Calculated properties

Crystal	Case	Method	Remark	Result
the reaction AlHI* → AlH* + I* on Al-terminated NiAl(100)	-	optB88-vdW//rev-vdW-DF2	the same calculation in rev-vdW-DF2 missed its lab check	activation energy from the adsorbed reactant 0.15 eV
the reaction MoF6* → MoF5* + F* on Mo(321) precovered with 10.8 NH per nm²	1.11 nm² cell	rev-vdW-DF2	this method missed its lab check on clean surfaces' barriers; the layer rearranges into a higher form than its reference, and a lower one may exist; further bonds break past the saddle	activation energy from the adsorbed reactant 1.06 eV; TS energy vs. gas-phase reactant -1.45 eV
the reaction AlH(iPr-amd)* → AlH* + iPr-amd* on Al/Cu-terminated θ-CuAl2(101)	iPr-amd: N,N'-diisopropylacetamidinate	rev-vdW-DF2	this method missed its lab check	activation energy from the adsorbed reactant 0.82 eV
reaction Ru(Me-amd)2(CO)2* → Ru(Me-amd)(CO)2* + Me-amd* on Ru(0001) precovered with 1.3 Me-amd per nm²	1.59 nm² cell, Me-amd: N,N'-dimethylacetamidinate	rev-vdW-DF2	this method missed its lab check on clean surfaces' barriers; the search may have missed a lower arrangement of the layer	activation energy from the adsorbed reactant 0.41 eV; TS energy vs. gas-phase reactant -3.84 eV